Simulation summary

| compound | method | Eg (HSE06, freestanding monolayer) [eV] |
|---|---|---|
| tetradymite-type Bi₂Te₂Se | HSE06 | 1.38 |